ZnIrF<sub>6</sub> [R-3, rhombohedral]
functional: r2SCAN0
remark: doubtful
calculated largest eigenvalue gap in the neighborhood of the Fermi level: 3.350 eV

AgBC<sub>4</sub>N<sub>4</sub> (silver tetracyanoborate) [P-43m, cubic], Cr<sub>B</sub> center, on 1 of 4 sublattice sites
functional: PBEsol
calculated largest eigenvalue gap in the neighborhood of the Fermi level: 1.766 eV
calculated ε(lowest unoccupied) − ε(highest occupied): 0.000 eV

TaRhCu<sub>2</sub> [I-4m2, tetragonal], v<sub>Ta</sub><sup>×</sup> center, calculated in a cell of 36 atoms
functional: HSE06
mean density of states in a window of roughly ±0.4 eV centred on E<sub>F</sub>: 0.261 states/eV per atom

Ag<sub>2</sub>Zn<sub>2</sub>Sn [P4/mbm, tetragonal], Li<sub>Zn</sub> center, on 1 of 12 sublattice sites
functional: PBEsol
mean density of states in a window of roughly ±0.4 eV centred on E<sub>F</sub>: 0.285 states/eV per atom